First-principles data

| formula | symmetry | case | method | orientationally averaged effective hole mass (harmonic average) [m_0] |
|---|---|---|---|---|
| In2GaSe2S | P3m1 | at 1.5 gigapascals | r²SCAN+D3(BJ) | 0.257 |